DFT results

With HSE06, we obtain for O vacancy with 2 added F atoms near the amorphous HfO2/amorphous InGaZn4O7 interface (within non-crystalline HfO2, 1.0 Å from interface no. 1) (remark: one site in one model; the defect moves or rebonds away from this site; a lower structure may be missing; not checked against measurements) a BE (positive if bound) vs. 2 separate interstitial F 4.1 Å into a-HfO2, E_F set at the a-InGaZn4O7 VBM of -5.81 eV, an E_b (positive = bound) vs. 2 isolated interstitial F atoms 4.1 Å into a-HfO2, E_F at midgap of a-InGaZn4O7 of -0.86 eV and an E_bind (>0 if bound) with respect to 2 separate F_i at 4.1 Å inside a-HfO2, E_F at the a-InGaZn4O7 conduction-band minimum of 0.18 eV.